Calculated properties

According to DFT (PBEsol), ordered Sc₀.₆In₀.₄N (R-3m) has a shear modulus (Hill average) of 118.6 GPa, a Young's modulus (Hill average) of 297.0 GPa, an elastic constant C11 of 394.4 GPa and an elastic constant C12 of 113.5 GPa.
According to MACE-MPA-0 (machine-learned potential), Ag₃Au₅Zn₈ (Pm-3m) has a shear modulus (Hill average) of 17.26 GPa, a Young's modulus (Hill average) of 49.11 GPa, an elastic constant C11 of 109.6 GPa, an elastic constant C12 of 103.6 GPa, an elastic constant C44 of 44.26 GPa and a highest zone-centre vibration of the computed cell of 158.0 cm⁻¹.
According to MACE-MPA-0+D3(BJ) (machine-learned potential), GeO₈PbSiZr (I-4) has a shear modulus (Hill average) of 68.59 GPa, a Young's modulus (Hill average) of 182.9 GPa, an elastic constant C11 of 314.1 GPa, an elastic constant C12 of 156.5 GPa, an elastic constant C13 of 123.3 GPa and an elastic constant C33 of 239.0 GPa.
At the PET-MAD-S 1.6 (machine-learned potential) level, As₃In₆P₂Sb (Cm) shows a shear modulus (Hill average) of 25.77 GPa, a Young's modulus (Hill average) of 67.10 GPa, a highest zone-centre vibration of the computed cell of 303.3 cm⁻¹, a Poisson's ratio (Hill average) of 0.302, a Vickers hardness (empirical estimate) of 3.891 GPa and a longitudinal speed of sound in a polycrystal of 4.128 km/s.